Computed values

compound  system  method  remark  shift of the vacuum level by the adsorbate (relative to the adsorbate-free surface) [eV]
dehydrated amorphous SiO2 with strained, exposed Si sites and 1.4 free OH/nm²  intact adsorbed Si(nPr)(OMe)3, coverage 0.69 per nm²  r2SCAN on r2SCAN+rVV10 geometries  one small patch, and a learned potential made the glass; the surface is metastable, as it has a lower form  -1.24